Simulation summary

Crystal	Space group	System	Method	Remark	Result
wurtzite AlN	P63mc	Ga on Al's site next to a vacancy of N, charge 0, spin 1/2, about C1 symmetry, nucleus: N with 3 Al at 1.86 to 1.88 Å and 1 Ga at 1.97 Å, 1.97 Å from the atom with the most spin	r2SCAN on HSE06 geometries	in a test radical the isotropic part was over 25% off the all-electron value	isotropic ¹⁴N hyperfine coupling a 20.1 MHz; axial ¹⁴N hyperfine coupling b (A∥ = a + 2b) 2.46 MHz
GaN	-	silver-for-gallium substitution, charge +1, spin 3/2, about C3v symmetry, nucleus: N with 3 Ga at 1.95 to 1.96 Å and 1 Ag at 2.14 Å, 2.14 Å from the atom with the most spin, mean of 4 alike	r2SCAN on HSE06 geometries	in a test radical the isotropic part was over 25% off the all-electron value	isotropic ¹⁴N hyperfine coupling a 12.0 MHz; axial ¹⁴N hyperfine coupling b (A∥ = a + 2b) 6.42 MHz
sinoite (Si2N2O)	-	cobalt-for-silicon substitution, charge 0, spin 5/2, about C1 symmetry, nucleus: N with 2 Si at 1.71 to 1.72 Å and 1 Co at 1.84 Å, 1.84 Å from the atom with the most spin	HSE06	-	isotropic ¹⁴N hyperfine coupling a 10.0 MHz; axial ¹⁴N hyperfine coupling b (A∥ = a + 2b) -2.12 MHz; net spin on the atom (in its Voronoi cell) 0.424 electrons; net s spin on the atom (in its PAW sphere) 0.021 electrons; net p spin on the atom (in its PAW sphere) 0.282 electrons
β-Si3N4	-	cadmium-for-silicon substitution, charge -1, spin 1/2, about Cs symmetry, nucleus: N with 3 Si at 1.74 to 1.77 Å, 2.87 Å from the atom with the most spin, mean of 2 alike	PBEsol on HSE06 geometries	-	isotropic ¹⁴N hyperfine coupling a 3.08 MHz; axial ¹⁴N hyperfine coupling b (A∥ = a + 2b) 4.34 MHz; quadrupole coupling eQVzz/h of ¹⁴N -1.45 MHz; net spin on the atom (in its Voronoi cell) 0.081 electrons